Calculated properties

## Mg_Al + V_N complex at the (11-20)-plane 180° domain wall in wurtzite AlN, the armchair inversion boundary, charge +2, defect at (0.333, 0.667, 0) and (-0.333, 0.333, 0) of the non-polar parent's cell, one defect per 107 Å² of wall, wall moving held flat
HSE06 on r2SCAN+rVV10 geometries results
remark: not checked against measurements
domain-wall motion barrier without the defect, for the same wall area: 2.017 eV

## Si(Hf) substitutional point defect at the 180° domain wall with (010) wall plane in FE orthorhombic Pca2_1 HfO2, with the tetragonal pattern kept and the polar layers in register, at +1% biaxial strain across the polar axis, charge 0, defect at (0, 0, 0) of the non-polar parent's cell, one defect per 53 Å² of wall, wall moving with oxygen staying in its cation tetrahedron
PBEsol on r2SCAN+rVV10 geometries results
remark: not checked against measurements
domain-wall motion barrier without the defect, for the same wall area: 0.288 eV

## O vacancy at the 180° domain wall on (010) in polar orthorhombic (Pca2₁) HfO2, with the tetragonal pattern reversed and the polar layers in register, which is locally Pbca, at +1% biaxial strain across the polar axis, charge +2, defect at (0.25, 0.75, 0.25) of the non-polar parent's cell, 3-fold O site, one defect per 53 Å² of wall, wall moving with oxygen crossing the cation plane
LDA on r2SCAN+rVV10 geometries results
remark: not checked against measurements
domain-wall motion barrier without the defect, for the same wall area: 0.855 eV

## Sc_Al + V_N complex at the (21-30)-plane 180° domain wall in wurtzite AlN, an IDB* with a kink every 2½ cells, whose step moves those kinks, charge +1, defect at (0.333, 0.667, 0) and (-0.333, 0.333, 0) of the non-polar parent's cell, one defect per 123 Å² of wall
LDA on r2SCAN+rVV10 geometries results
remark: not checked against measurements
domain-wall motion barrier without the defect, for the same wall area: 1.448 eV

## oxygen vacancy point defect sitting on the 180° wall between ferroelectric domains, wall plane (110), in the tetragonal phase of PbTiO3, with a and b clamped to SrTiO3, charge +2, defect at (0.5, 0.5, 0) of the non-polar parent's cell, one defect per 91 Å² of wall
r2SCAN on r2SCAN+rVV10 geometries results
remark: not checked against measurements
domain-wall motion barrier without the defect, for the same wall area: 0.353 eV

## F_N at the 180° (21-30) domain wall in wurtzite GaN, an IDB* with a kink every 2½ cells, whose step moves those kinks, charge +2, one defect per 87 Å² of wall
LDA on r2SCAN+rVV10 geometries results
remark: not checked against measurements
domain-wall motion barrier without the defect, for the same wall area: 1.146 eV